{"formula": "ordered Sr₀.₅Ca₀.₅O", "sg": "P4̄m2", "xc": "HSEsol", "remark": "doubtful: it includes the strain energy of another functional's geometry", "energy of mixing ΔE_mix (reference states: CaO and SrO, both in space group F4̄3m) [meV atom⁻¹]": 13.47}